Calculated properties

crystal & system & method & remark & result \\
\hline
α-cristobalite SiO$_2$ (101) with silanol number α$_{OH}$ = 4.9 nm⁻² (single silanols) & C atom (in C10H10O3Y; bonded to H, 2 C and Y; C-C 1.41 to 1.42 Å, C-Y 2.61 Å; one of 7 alike) of the adsorbed product of the step O-Y(C5H5)2* + O3 → O-Y(C5H5)(C5H5O3)* (earlier: YCp3 binds at O-H and loses Cp as CpH), 0.61 nm⁻² coverage & HSE06 ΔSCF on r2SCAN+rVV10 geometries & not checked against measurements; the product may have lower forms & core-level C 1s binding-energy shift (relative to C bonded to H, 2 C and Y in gaseous YCp3) -0.11 eV \\
β-Si$_3$N$_4$(0001) (6.0 NH$_2$/nm², 6.0 NH/nm²) & C atom (in C6H14O3V; bonded to 3 H and C; one of 4 alike) of the adsorbed product of the step N-H* + VO(OiPr)3 → N-VO(OiPr)2* + iPrOH, 0.67 nm⁻² coverage & PBEsol ΔSCF on r2SCAN+rVV10 geometries & not checked against measurements; the product may have lower forms & core-level C 1s binding-energy shift (relative to C bonded to 3 H and C in gaseous VO(OiPr)3) -1.10 eV \\
am-HfO$_2$ with a surface OH concentration of 6.7 per nm² & C atom (bonded to 2 F, and to O and Hf of the surface) of intact adsorbed CF2, 0.84 nm⁻² coverage & HSE06 ΔSCF on r2SCAN+rVV10 geometries & not checked against measurements; one small patch, and a learned potential made the glass; partly dissociated, with a bond stretched by over 18%; at best metastable, as a reacted form is lower; a bond of the surface opens & core-level C 1s binding-energy shift (relative to C bonded to 2 F in gaseous CF2) -5.28 eV \\
SiO$_2$/4H-SiC (polar faces) & C atom (bonded to 1 H at 1.09 Å and 3 Si at 1.85 to 1.86 Å; bonded to the added H; 3.9 Å into the 4H-SiC from the interface at the Si face (0001) of 4H-SiC) at a Si vacancy with added 2 H (charge -1; spin moment 1 μB; 3.4 Å into the 4H-SiC from the interface at the Si face (0001) of 4H-SiC) in a stack & HSE06 ΔSCF & atoms' shifts narrowly missed their lab check; one small model of the interface; the mean of any spin-split line & core-level C 1s binding-energy shift (relative to the mean line inside the 4H-SiC without the defect) -0.56 eV \\